{"compound": "Zn2TbPN4", "space_group": "No. 121", "method": "r2SCAN shifted to the HSE06 gap", "refractive index at 589 nm (E ⊥ c)": 2.46, "real part of the refractive index for E ∥ c at 589 nm": 2.35}
{"compound": "CoKF4", "space_group": "No. 63", "method": "r2SCAN+U shifted to the HSE06 gap", "a-axis refractive index at 589 nm": 1.52, "real part of the refractive index for E ∥ b at 589 nm": 1.61, "real part of the refractive index for E ∥ c at 589 nm": 1.52}
{"compound": "V2Cl3F", "space_group": "C2/m", "method": "r2SCAN+U+rVV10 shifted to the HSE06 gap", "refractive index at 589 nm nearly normal to the bc plane": 1.76, "real part of the refractive index for E ∥ b at 589 nm": 1.80, "n(589 nm) at 3° from c": 1.81}
{"compound": "Rb2CdC2O6", "space_group": "No. 166", "method": "r2SCAN shifted to the HSE06 gap", "refractive index at 589 nm (E ⊥ c)": 1.70, "real part of the refractive index for E ∥ c at 589 nm": 1.55}
{"compound": "C32H34N4O10", "space_group": "P-1", "method": "r2SCAN+rVV10 shifted to the HSE06 gap", "n(589 nm) at 30° from c": 1.44, "real part of the refractive index at 589 nm with the electric field 21° off the a axis": 1.89, "589 nm refractive index along an indicatrix axis inclined at 41° to b": 1.97}
{"compound": "Y3Li4AsS8", "space_group": "No. 166", "method": "r2SCAN shifted to the HSE06 gap", "refractive index at 589 nm (E ⊥ c)": 2.90, "real part of the refractive index for E ∥ c at 589 nm": 2.68}
{"compound": "HfO(SO4)", "space_group": "C2/c", "method": "r2SCAN shifted to the HSE06 gap", "real part of the refractive index at 589 nm with the electric field 32° off the a axis": 1.70, "real part of the refractive index for E ∥ b at 589 nm": 1.76, "n(589 nm) at 30° from c": 1.80}
{"compound": "H3OCdCl3", "space_group": "No. 62", "method": "r2SCAN+rVV10 shifted to the HSE06 gap", "a-axis refractive index at 589 nm": 1.76, "real part of the refractive index for E ∥ b at 589 nm": 1.78, "real part of the refractive index for E ∥ c at 589 nm": 1.75}
{"compound": "C5H4INO", "space_group": "No. 33", "method": "r2SCAN+rVV10 shifted to the HSE06 gap", "a-axis refractive index at 589 nm": 1.94, "real part of the refractive index for E ∥ b at 589 nm": 2.06, "real part of the refractive index for E ∥ c at 589 nm": 1.78}
{"compound": "yavapaiite-type BaGe(PO4)2", "space_group": "C2/m", "method": "r2SCAN shifted to the HSE06 gap", "refractive index at 589 nm nearly normal to the bc plane": 1.66, "real part of the refractive index for E ∥ b at 589 nm": 1.66, "n(589 nm) at 3° from c": 1.69}
{"compound": "CrY6O12", "space_group": "No. 148", "method": "r2SCAN shifted to the HSE06 gap", "refractive index at 589 nm (E ⊥ c)": 2.89, "real part of the refractive index for E ∥ c at 589 nm": 2.61}
{"compound": "PtCu4O5", "space_group": "No. 10", "method": "r2SCAN shifted to the HSE06 gap", "n(589 nm) at 50° from c": 2.86, "real part of the refractive index for E ∥ b at 589 nm": 3.44, "real part of the refractive index at 589 nm with the electric field 40° off the a axis": 3.66}
{"compound": "SnBSe3", "space_group": "No. 1", "method": "r2SCAN+rVV10 shifted to the HSE06 gap", "n(589 nm) at 42° from c": 3.29, "real part of the refractive index at 589 nm with the electric field 6° off the a axis": 3.72, "589 nm refractive index along an indicatrix axis inclined at 21° to b": 3.55}
{"compound": "Mn2SiSe4", "space_group": "No. 62", "method": "r2SCAN shifted to the HSE06 gap", "a-axis refractive index at 589 nm": 2.78, "real part of the refractive index for E ∥ b at 589 nm": 2.77, "real part of the refractive index for E ∥ c at 589 nm": 2.90}
{"compound": "La2NiGeO6", "space_group": "P21/c", "method": "r2SCAN+U shifted to the HSE06 gap", "index of refraction at 589 nm for light polarized perpendicular to the ab-plane": 2.10, "589 nm refractive index along an indicatrix axis inclined at 4° to b": 2.11, "real part of the refractive index at 589 nm with the electric field 3° off the a axis": 2.13}
{"compound": "CdPb2SrCl8", "space_group": "No. 10", "method": "r2SCAN+rVV10 shifted to the HSE06 gap", "n(589 nm) at 29° from c": 1.92, "real part of the refractive index at 589 nm with the electric field 29° off the a axis": 1.95, "real part of the refractive index for E ∥ b at 589 nm": 1.96}